{"formula": "Ba2FeTaO6", "sg": "Fm-3m", "case": "spins parallel", "xc": "HSE06", "theoretical band-gap energy [eV]": 2.77}
{"formula": "Cd₆S₅Te", "sg": "R3, rhombohedral", "xc": "M06-SX", "theoretical minimum direct energy gap [eV]": 1.934}
{"formula": "C₆H₁₄P₄O₄Te₂", "sg": "P1̄, triclinic", "xc": "r²SCAN+D3(BJ)", "cell volume per atom [Å^3/atom]": 13.5}
{"formula": "Co2AuCu2In", "sg": "P3m1", "case": "at 8 GPa", "xc": "r2SCAN", "DOS near EF (about ±0.2 eV) [states/eV per atom]": 0.665, "spin polarisation near the Fermi level [%]": -55.93, "maximum atom-resolved spin moment [μ_B]": 1.456}
{"formula": "Hf₆C", "sg": "P3̄1m, trigonal", "xc": "r²SCAN+SOC", "theoretical band-gap energy [eV]": 0.00}
{"formula": "LaYO₂Te", "sg": "I4mm, tetragonal", "case": "under biaxial strain of -2.4% in the (001) plane, other dimensions fixed", "xc": "HSE06", "theoretical minimum direct energy gap [eV]": 3.047, "mh* (harmonic average over directions) [mₑ]": 0.428, "strain energy per atom [meV per atom]": 16.99, "mean in-plane normal stress in the tension-positive convention [GPa]": -5.787}
{"formula": "Na₃BrI₂", "sg": "P1, triclinic", "case": "Cm ordered phase, 56% dissimilar pairs", "xc": "MVS", "theoretical band-gap energy [eV]": 5.05}
{"formula": "TiNiSi₃", "sg": "Cmmm, orthorhombic", "xc": "PBEsol", "Debye temperature from elastic wave velocities [K]": 580.6}